First-principles data

* CaFePN [P4/nmm], Cd substituting for Ca, 1 in 8: EV93 density of states within about 0.4 eV of the Fermi level 0.369 states/eV per atom
* A15 V$_{3}$Ni, W atom occupying a Ni lattice site, 1 out of 8: OFR2 density of states within about 0.4 eV of the Fermi level 1.204 states/eV per atom